Computed values

GGA-PBEsol gives Ga$_{2}$MoNb$_{2}$ [P4/mbm, No. 127] (remark: without LO-TO splitting) a top zone-centre optical mode of 328 cm-1. GGA-PBEsol predicts that MoNbW$_{2}$ [F-43m, No. 216] (remark: without LO-TO splitting) has a top zone-centre optical mode of 250 cm-1. PET-MAD-S 1.6 (machine-learned potential) predicts that AcCsS$_{2}$ [R3m, No. 160] (remark: without LO-TO splitting) has a top zone-centre optical mode of 248 cm-1. PET-OMat-S (machine-learned potential) gives InNi$_{3}$ [I4/mmm, No. 139] (remark: without LO-TO splitting) a top zone-centre optical mode of 251 cm-1. GGA-PBEsol predicts that MgHfZn [P4/nmm] (remark: without LO-TO splitting) has a top zone-centre optical mode of 258 cm-1. GGA-PBEsol gives AgPd$_{2}$Sn$_{8}$ [C2/m, No. 12] (remark: without LO-TO splitting) a top zone-centre optical mode of 167 cm-1. GGA-PBEsol predicts that Mo$_{3}$Nb$_{2}$Si$_{10}$ [Fmmm, No. 69] (remark: without LO-TO splitting) has a top zone-centre optical mode of 412 cm-1. GGA-PBEsol gives CdK$_{2}$P$_{2}$Rb$_{2}$ [R-3m, No. 166] (remark: without LO-TO splitting) a top zone-centre optical mode of 341 cm-1. SevenNet-l3i5 (machine-learned potential) predicts that CoFePt$_{2}$ [Cm, No. 8] (remark: without LO-TO splitting) has a top zone-centre optical mode of 302 cm-1. PET-OMAD-S (machine-learned potential) gives CuTa$_{5}$W$_{4}$ [P4/mmm, No. 123] (remark: without LO-TO splitting) a top zone-centre optical mode of 192 cm-1. MACE-MPA-0 (machine-learned potential) predicts that Pb$_{2}$SrTe$_{3}$ [P-3m1, No. 164] (remark: without LO-TO splitting) has a top zone-centre optical mode of 150 cm-1. MACE-MPA-0 (machine-learned potential) predicts that Fe4Co3PtNi2 [P4mm] (remark: without LO-TO splitting) has a top zone-centre optical mode of 248 cm-1. GGA-PBEsol predicts that Ca$_{2}$FN [Fd-3m, No. 227] (remark: without LO-TO splitting) has a top zone-centre optical mode of 525 cm-1. EAM (force field) gives CoFe$_{2}$Ni [R3m, No. 160] (remark: without LO-TO splitting) a top zone-centre optical mode of 293 cm-1. PET-OMAD-S (machine-learned potential) predicts that Rb2AgBiCl6 [I4/m] (remark: without LO-TO splitting) has a top zone-centre optical mode of 266 cm-1. PET-OMat-S (machine-learned potential) predicts that NiScTi [Pnma, No. 62] (remark: without LO-TO splitting) has a top zone-centre optical mode of 267 cm-1. GGA-PBEsol gives Mn2TiS4 [Cm] (remark: without LO-TO splitting) a top zone-centre optical mode of 451 cm-1. MACE-MPA-0 (machine-learned potential) predicts that AlCoNb [Pnma, No. 62] (remark: without LO-TO splitting) has a top zone-centre optical mode of 334 cm-1. GGA-PBEsol gives AsMnRu$_{2}$ [Fm-3m, No. 225] (remark: without LO-TO splitting) a top zone-centre optical mode of 254 cm-1. MACE-MPA-0 (machine-learned potential) predicts that RuTi$_{2}$W [P4/mmm, No. 123] (remark: without LO-TO splitting) has a top zone-centre optical mode of 278 cm-1. GGA-PBEsol gives PtNi8 [I4/mmm] (remark: without LO-TO splitting) a top zone-centre optical mode of 283 cm-1. PET-OMAD-S+D3(BJ) (machine-learned potential) gives Mo$_{3}$Se$_{10}$W$_{2}$ [Cm, No. 8] (remark: without LO-TO splitting) a top zone-centre optical mode of 348 cm-1. PET-OMat-S (machine-learned potential) gives Ag$_{2}$CaGa [R-3m, No. 166] (remark: without LO-TO splitting) a top zone-centre optical mode of 180 cm-1. GGA-PBEsol gives Ti2RhNiSb2 [R3m] (remark: without LO-TO splitting) a top zone-centre optical mode of 238 cm-1. EAM (force field) predicts that NiPt$_{2}$Ta [Pmmn, No. 59] (remark: without LO-TO splitting) has a top zone-centre optical mode of 221 cm-1. PET-MAD-S 1.6 (machine-learned potential) gives MoNTi [P4/nmm, No. 129] (remark: without LO-TO splitting) a top zone-centre optical mode of 647 cm-1. GGA-PBEsol gives Nb5Mo4Co [P4/mmm] (remark: without LO-TO splitting) a top zone-centre optical mode of 254 cm-1. GGA-PBEsol gives Hg$_{2}$MgTe$_{5}$Zn$_{2}$ [I-4m2, No. 119] (remark: without LO-TO splitting) a top zone-centre optical mode of 277 cm-1. GGA-PBEsol gives Ag$_{2}$Cu$_{5}$ [I4/mmm, No. 139] (remark: without LO-TO splitting) a top zone-centre optical mode of 247 cm-1. PET-OMat-S (machine-learned potential) predicts that AlAs$_{2}$Zr$_{6}$ [P-62m, No. 189] (remark: without LO-TO splitting) has a top zone-centre optical mode of 414 cm-1. PET-MAD-S 1.6 (machine-learned potential) predicts that HgPb$_{5}$Te$_{6}$ [C2/m, No. 12] (remark: without LO-TO splitting) has a top zone-centre optical mode of 108 cm-1. GGA-PBEsol gives As$_{2}$Cu$_{2}$Y [P-3m1, No. 164] (remark: without LO-TO splitting) a top zone-centre optical mode of 229 cm-1.